Simulation summary

elpasolite ScNaCs2Br6 in Fm-3m, cubic by derived from HSE06, and from the study of self-trapping (r2SCAN+rVV10, with the carrier's self-interaction removed) -> calculated energy gap minus the level depth of the self-trapped hole polaron 2.58 eV
CrCaO4 in I4_1/amd, tetragonal by derived from HSE06, and from the study of self-trapping (r2SCAN+rVV10, with the carrier's self-interaction removed) -> calculated energy gap minus the level depth of the self-trapped hole polaron 2.73 eV
AlMgH5 in C222_1, orthorhombic by derived from HSE06, and from the study of self-trapping (r2SCAN, with the carrier's self-interaction removed) -> calculated energy gap minus the level depth of the self-trapped hole polaron 1.48 eV
Th4Ce3O14 in C2/m, monoclinic by derived from HSE06, and from the study of self-trapping (r2SCAN, with the carrier's self-interaction removed) -> calculated energy gap minus the level depth of the self-trapped hole polaron 2.59 eV